DFT results

Q: What does r²SCAN give for GaHf4N3 [P6_3/mmc, hexagonal]?
A: The average volume per atom is 13.5 Å³ per atom.

Q: What does r²SCAN give for Ba7MgW8O32 (2 1 0) [P1, triclinic]?
A: The surface energy σ is 0.50 J/m^2.

Q: What does HSE06 give for NaHf2(AsO4)3 [R-3c]?
A: The calculated smallest direct gap is 6.23 eV.

Task: estimate the HSE06 result for Rh16W7MoO48 [Fmmm, orthorhombic].
Answer: calculated electronic band gap 1.06 eV

Q: What does r²SCAN give for GdRu2Si [Cmcm]?
A: The mass per unit volume is 8.94 g/cm^3, the signed distance to the hull of all other phases (positive above) is 40 meV/atom, the atomisation energy per atom is 5.96 eV atom⁻¹ and the DOS(EF) is 0.48 per eV per atom.

Q: What does r²SCANh give for Ag7PbCd4Ge4S16 [P1, triclinic]?
A: The formation energy per atom is -0.44 eV atom⁻¹.

Q: What does the study of adsorption in HSE06 (starting from r²SCAN's structures) give for Pd13Sn2 (1 2 0) [P-1, triclinic]?
A: The H adsorption energy (HSE06) is -0.77 eV, the ΔE_ads(CO) at the HSE06 level is -2.085 eV and the atomic hydrogen adsorption energy minus CO adsorption energy with the HSE06 hybrid functional is 1.31 eV.

Q: What does r²SCAN+rVV10 give for 1T-tantalum(IV) telluride [P-3m1, trigonal]?
A: The formation energy per atom is -0.38 eV atom⁻¹.

Q: What does r²SCAN give for WNi6Zn (1 1 3) [P4/mmm, tetragonal] (spin-restricted)?
A: The surface energy σ is 2.49 J/m^2.

Q: What does the study of doping limits (r²SCAN+rVV10, against HSE06's band edges) give for AgZn3InS5 [P1, triclinic]?
A: The n-type dopability limit below the conduction-band minimum (CBM) is 0.89 eV, the p-type doping limit relative to the valence band maximum is 0.75 eV and the larger of the n-type and p-type doping limits is 0.89 eV.

Task: estimate the the study of a defect (r²SCAN+rVV10, against HSE06's band edges, with one trapped carrier's self-interaction removed) result for Tl on Mg's site in MgCd3S4 [P-43m].
Answer: defect formation energy for a midgap Fermi level, minimized over the allowed atomic chemical potentials 0.10 eV

Q: What does HSE06 give for Mg4HgS5 [I4/m]?
A: The calculated smallest direct gap is 2.11 eV.

Task: estimate the r²SCAN+rVV10 result for Bi3O2S3 [Cmce, orthorhombic].
Answer: formation energy per atom -0.82 eV atom⁻¹

Q: What does r²SCAN give for CaTiPd6 [P4/mmm, tetragonal]?
A: The mass per unit volume is 9.47 g/cm^3, the signed distance to the hull of all other phases (positive above) is 16 meV/atom, the atomisation energy per atom is 4.52 eV atom⁻¹ and the DOS(EF) is 0.61 per eV per atom.

Task: estimate the r²SCAN result for the (311) surface of NbRuB [Pmma].
Answer: adsorption energy of intact H2O (r²SCAN) -1.08 eV

Task: estimate the r²SCAN+U+rVV10 result for beta-BiFeO3 [Pnma].
Answer: minimum energy separation to the next conduction band for states near the CBM 0.01 eV, lightest principal electron mass 1.83 m_0, m*e along the heaviest axis 2.07 m_0, magnitude of the exchange splitting of the conduction band edge 0.00 eV, interband spacing to the next-higher band at the electron band edge 0.03 eV and minimum splitting between the top two valence bands near the VBM 0.00 eV